formula; system; functional; remark; result
reaction Hdmpd* → dmpd* + H* on Ru(10-15); Hdmpd: 2,4-dimethyl-1,3-pentadiene, dmpd: 2,4-dimethylpentadienyl; harmonic transition-state theory on RPBE//rev-vdW-DF2; -; "log10(k_f/s⁻¹) at 200 °C 9.9; log10(k_f/s⁻¹) at 300 °C 10.4; log10(k_f/s⁻¹) at 400 °C 10.7; log10 k_b (s⁻¹ per site, unit coverages) at 300 °C 5.8; reactive sticking coefficient at 300 °C (log10) 0.0"
the reaction CH3CHC(O)CHCHCHC* → CH2CHC(O)CHCHCHC* + H* on Rh(111); -; harmonic transition-state theory on optB88-vdW//rev-vdW-DF2; the same calculation in rev-vdW-DF2 missed its lab check on barriers; "log10(k_f/s⁻¹) at 200 °C 5.6; log10(k_f/s⁻¹) at 300 °C 6.7; log10(k_f/s⁻¹) at 400 °C 7.6; log10 k_b (s⁻¹ per site, unit coverages) at 300 °C 6.2"
reaction Ir(Me-amd)(CO)2* → Ir(Me-amd)(CO)* + CO* on Ir(111); Me-amd: N,N'-dimethylacetamidinate; harmonic transition-state theory on rev-vdW-DF2; this method missed its lab check on barriers; "log10(k_f/s⁻¹) at 200 °C 8.9; log10(k_f/s⁻¹) at 300 °C 9.0; log10(k_f/s⁻¹) at 400 °C 9.0; log10 k_b (s⁻¹ per site, unit coverages) at 300 °C 8.0; reactive sticking coefficient at 300 °C (log10) 0.0"
Rh–ligand bond scission on Al/Rh-terminated RhAl(110) (Rh(cyclo[CCHCHCHCH])* → Rh* + cyclo[CCHCHCHCH]*); -; harmonic transition-state theory on RPBE//rev-vdW-DF2; the saddle has no imaginary mode on a rigid slab; "log10(k_f/s⁻¹) at 200 °C 5.5; log10(k_f/s⁻¹) at 300 °C 6.8; log10(k_f/s⁻¹) at 400 °C 7.7; log10 k_b (s⁻¹ per site, unit coverages) at 300 °C 12.5"
surface reaction CH3CCCCH2(ads) + O(ads) → CH3CCCCH(ads) + OH(ads) on Mo(110); -; harmonic transition-state theory on RPBE//rev-vdW-DF2; -; "log10 of the forward rate constant in site⁻¹ s⁻¹ at 200 °C and unit coverages -0.5; log10 of the forward rate constant in site⁻¹ s⁻¹ at 300 °C and unit coverages 1.8; log10 of the forward rate constant in site⁻¹ s⁻¹ at 400 °C and unit coverages 3.5; log10 k_b (s⁻¹ per site, unit coverages) at 300 °C 6.7"
reaction NiCp(NO)* → Ni(NO)* + (Cp)* on Ni-terminated δ-Ni2Si(100) (axes b < a < c); -; harmonic transition-state theory on optB88-vdW//rev-vdW-DF2; the same calculation in rev-vdW-DF2 missed its lab check on barriers; "log10(k_f/s⁻¹) at 200 °C 2.0; log10(k_f/s⁻¹) at 300 °C 3.9; log10(k_f/s⁻¹) at 400 °C 5.3; log10 k_b (s⁻¹ per site, unit coverages) at 300 °C 4.4; reactive sticking coefficient at 300 °C (log10) 0.0"
elementary step SiClCH3* + * → SiCH3* + Cl* on C54-TiSi2(111) with Si termination; -; harmonic transition-state theory on r2SCAN+rVV10//rev-vdW-DF2; the same calculation in rev-vdW-DF2 missed its lab check on barriers; "log10(k_f/s⁻¹) at 200 °C 7.4; log10(k_f/s⁻¹) at 300 °C 8.4; log10(k_f/s⁻¹) at 400 °C 9.1; log10 k_b (s⁻¹ per site, unit coverages) at 300 °C 9.7"